First-principles data

Calculations on intermetallic Ni<sub>2</sub>RuRh<sub>3</sub> (Fddd, #70) with r²SCAN yield an average Bader charge of Ni of 0.17 e, an average Bader charge of Ru of 0.14 e and an average Bader charge of Rh of -0.16 e.

Calculations on La4SiTeS2 (P2/m) with r2SCAN+rVV10 yield an average Bader charge of La of 1.57 e, an average Bader charge of Si of -1.90 e, an average Bader charge of Te of -1.36 e and an average Bader charge of S of -1.51 e.

With r²SCAN, we obtain for intermetallic La<sub>2</sub>Au<sub>3</sub>Ga<sub>6</sub> (P-62m, #189) an average Bader charge of La of 1.64 e, an average Bader charge of Au of -1.35 e and an average Bader charge of Ga of 0.13 e.

With r²SCAN, we obtain for RbGd3F10 (P63mc) an average Bader charge of Rb of 0.92 e, an average Bader charge of Gd of 2.36 e and an average Bader charge of F of -0.80 e.

Calculations on copper nickel niobium oxide (Cu<sub>3</sub>Ni<sub>4</sub>NbO<sub>12</sub>) (Im-3, #204) with r2SCAN+U yield an average Bader charge of Cu of 1.21 e, an average Bader charge of Ni of 1.48 e, an average Bader charge of Nb of 2.71 e and an average Bader charge of O of -1.02 e.

Calculations on BiHgITe (P3m1, #156) with r2SCAN+rVV10 yield an average Bader charge of Bi of 0.88 e, an average Bader charge of Hg of 0.00 e, an average Bader charge of Te of -0.43 e and an average Bader charge of I of -0.45 e.

Calculations on YNi4ZnSn2 (R-3m) with r²SCAN yield an average Bader charge of Y of 1.69 e, an average Bader charge of Ni of -0.53 e, an average Bader charge of Zn of 0.26 e and an average Bader charge of Sn of 0.08 e.

Calculations on IBr2 (P-1) with r2SCAN+rVV10 yield an average Bader charge of I of 0.51 e and an average Bader charge of Br of -0.26 e.